## a single Ir adatom at a close-packed step of Cu(100)
r2SCAN+rVV10 results
remark: the adatom is metastable, as it's lower once it enters or rearranges the surface
closest Cu contact distance at the base of the step: 2.42 Å
atoms-in-molecules (Bader) charge at the step foot: -0.54 e
magnitude of the Hirshfeld-partitioned spin moment at the step foot: 0.00 μB